Computed values

[TM] SrPtIn(010) surface (Pnma), 4.5 Å thick layer (remark: doubtful: it includes the strain energy of another functional's geometry): γ_surf = 0.91 J/m²
[PET-MAD-S 1.6 (machine-learned potential)] ZrCoGa(101̄0) surface (P6̄2m), 13.9 Å thick layer: γ_surf = 2.05 J/m²
[HSE06] BaCaSb(001) surface (P4/nmm), 17.6 Å thick layer: computed bandgap = 0.00 eV
[r²SCAN] germanium phosphide (R3̄m), 2D form, N = 3 layers: CBM depth below vacuum = 4.73 eV